Simulation summary

BiAcTe [I4/mmm] | PBE | average volume per atom: 35.8 A^3/atom
Yb2AsS [R-3m] | r²SCAN | average volume per atom: 23.2 A^3/atom
LiHo(CN2)2 [C2/m] | r2SCAN+rVV10 | average volume per atom: 12.4 A^3/atom
V3AlC [Pm-3m] | r²SCAN | average volume per atom: 12.8 A^3/atom
PuB2C2 [P4/mbm] | r²SCAN | average volume per atom: 10.7 A^3/atom
PaB12 [Fm-3m] | PBE | average volume per atom: 8.1 A^3/atom
CaHfMoO6 [P2_12_12] | r2SCAN+rVV10 | average volume per atom: 12.8 A^3/atom
Lu3BO6 [Cmc2_1] | r²SCAN | average volume per atom: 11.5 A^3/atom